Q: What does PBE+D3(BJ) give for tungsten sulfoselenide (space group #187)?
A: The cell volume per atom is 18.6 Å³/atom.

Task: estimate the PBE result for MoPb2 (space group #180).
Answer: cell volume per atom 22.7 Å³/atom